We ran transition-state theory on rev-vdW-DF2//r2SCAN+rVV10 (no better than guessing on published processes) on the initial uptake of bis(ethylbenzene)molybdenum with no inhibitor on Cl/Si(100)-(2×1) (1 Cl per dimer atom) vs a-SiO2 (OH density 4.1 nm⁻²) (P_prec = 10 Pa) (remark: this method missed its lab check on sticking probabilities; first steps on ideal surfaces, not a film's selectivity; one patch of a glass that a learned potential made; the limits are for a further step that takes 1 s or no time; the slab has a lower form; this approach missed its lab check on selectivity; uptake on Cl-terminated Si is rough; uptake on SiO2 is rough) and found that its lower bound for the base-10 logarithm of the ratio of uptake rates on Cl-passivated Si versus SiO2 at 150 °C is -16.2, its lower bound for the base-10 logarithm of the ratio of uptake rates on Cl-passivated Si versus SiO2 at 250 °C is -13.4, its lower bound for the base-10 logarithm of the ratio of uptake rates on Cl-passivated Si versus SiO2 at 350 °C is -11.5, its upper limit of log10 selectivity (ratio of uptake rates) for Cl-terminated Si over SiO2 at 150 °C is -13.9, its upper limit of log10 selectivity (ratio of uptake rates) for Cl-terminated Si over SiO2 at 250 °C is -8.9 and its upper limit of log10 selectivity (ratio of uptake rates) for Cl-terminated Si over SiO2 at 350 °C is -5.4.